Simulation summary

Within PBEsol molecular dynamics, one impact of a neutral 35 eV Ar atom on bare amorphous InGaZnO4 (normal incidence, aimed at a point 0.1 Å from the middle of the widest gap between the top atoms, trajectory passing 1.13 Å from O 1.8 Å below the top and 1.83 Å from Zn 2.4 Å below the top, slab at 0 K) (remark: not checked against measurements; one trajectory, not a mean; a learned potential made the glass) is found to have a greatest depth of the Ar (below the host's highest atom, negative above it) of 3.87 Å and a greatest recoil energy of any of the slab's atoms of 6.68 eV.
Within r²SCAN molecular dynamics, one impact of a neutral 75 eV Ar atom on bare (100) face of Si with tilted dimers in p(2×2) periodicity (perpendicular impact, aimed 1.79 Å laterally from a surface Si atom at the very top and 0.84 Å from a deeper Si atom 1.4 Å beneath the top, 0 K slab) (remark: the slab is thin for this impact; one trajectory, not a mean) is found to have a greatest depth of the Ar (below the host's highest atom, negative above it) of 5.00 Å.
Within r²SCAN molecular dynamics, one impact of a neutral 50 eV Ar atom on α-quartz SiO2(0001) with 9.7 geminal silanols per nm², after 6.3 exchanges per nm² of OH for Cl (incident along the normal, on a line that passes 1.52 Å from Cl 0.7 Å above the top and 1.33 Å from O 2.2 Å below the top, slab at 0 K) (remark: one trajectory, not a mean) is found to have a greatest depth of the Ar (below the host's highest atom, negative above it) of 6.29 Å, a closest approach of the projectile to any Cl atom of 1.81 Å, a closest approach of the projectile to any O atom of 1.64 Å and a closest approach of the projectile to any Si atom of 2.07 Å.